First-principles data

trigonal CsNaMnCl6 (space group #149) | r2SCAN+U+rVV10 | electron density of states mass: 7.1 m_e | effective density of conduction states at 300 K: 4.7e+20 per cm³ | distance to the next conduction band of its spin: 0.01 eV | distance to the conduction bottom of the other spin: 1.75 eV | hole mass: 26 m_e | hole density of states mass: 24 m_e
monoclinic La2Y3Co2 (space group #12) | r²SCAN | field gradient Vzz (La): 11.5 ×10²¹ V/m² | field gradient's asymmetry (La): 0.10 | quadrupole coupling size (La): 57.2 MHz | highest NQR line (La): 12.3 MHz | field gradient Vzz (Co): 8.72 ×10²¹ V/m² | field gradient's asymmetry (Co): 0.07